First-principles data

We ran r²SCAN on wurtzite-phase Al0.67Sc0.33N in which arsenic occupies 4.17% of the anion positions (zero stress, single Al32Sc16N46As2 SQS, homogeneous polarization switching via the nonpolar h-BN-like phase) (remark: not checked against measurements) and found that its ferroelectric switching barrier is 162.5 meV per formula unit, its ΔE between final and initial polarization states, E_final − E_initial, with dopants kept on their original sites is 3.2 meV per formula unit and its half of the polarisation reversal 2P_s along the c-axis is 110.4 μC/cm². We ran rev-vdW-DF2//r²SCAN+rVV10 on the etch step (*Ge)2(*GeH)Ge• + PF5(g) → (*Ge)2(*GeH)GeF + PF4(g) (the dangling bond taking F from PF5) on hydrogen-passivated Ge(100)-2×1 surface with one hydrogen atom on each dimer atom (supercell cross-section 1.28 nm²) (remark: not checked against measurements; other bonds change too) and found that its reaction energy ΔE_r (free reactants → free products) is 0.59 eV, its final-state energy relative to the separated reactants (products still adsorbed) is -0.15 eV and its desorption energy E_des of the volatile product is 0.74 eV.